{"compound": "4H-silicon carbide", "system": "nearest-neighbor Be_Si–Mg_Si pair, 4H polytype, charge 0, spin 1, on the hexagonal site of Si and the hexagonal site of Si, about C1 symmetry, nucleus: C with 4 Si at 1.88 to 1.90 Å, 2.91 Å from the atom with the most spin", "method": "DD-PBE0 on HSE06 geometries", "remark": "may be spin-contaminated", "isotropic ¹³C hyperfine coupling constant [MHz]": 5.27, "axial component b of the carbon-13 hyperfine tensor (A∥ = a + 2b) [MHz]": 5.06, "spin density integrated over the atom's Voronoi cell [electrons]": 0.089}